r2SCAN predicts that an O atom (bonded to 2 In, 1 Ga and 1 Zn; 1.93 Å from the defect) at interstitial H (charge -1; as a hydroxyl; nearest metals Zn at 2.3 Å, In at 2.6 Å, In at 2.7 Å, In at 2.8 Å and Ga at 2.9 Å) in amorphous InGaZnO₄ with a low mass density of 4.75 g cm⁻³ (remark: such values missed their lab check; a learned potential made the glass; metals trap two of the electrons, and in HSE06 such forms are almost never as stable as charge +1; includes a lasting rearrangement of the glass) has a nuclear quadrupole coupling constant C_Q of ¹⁷O of 2.64 MHz and a quadrupole asymmetry parameter η of 0.70.